diamond cubic Si (Fd-3m), pair made of a Bi substitutional and a Bi substitutional, spin magnetic moments of 1 and 0 μB in charge states +1 and 0, respectively / DD-r2SCAN (remark: one charge is never the lowest (negative U); it has rearranged away from the named sites; the pair isn't bound at some charges; one vibration describes it poorly; such values missed their lab check) / dimensionless Huang–Rhys coupling constant S for the defect relaxing in charge state +1 from its charge 0 geometry 53 / effective phonon energy ħΩ in charge state +1, along the +1/0 configuration coordinate 7 meV / effective phonon energy ħΩ in charge state 0, along the +1/0 configuration coordinate 8 meV / emission linewidth at 0 K for hole capture by the 0 charge state 0.09 eV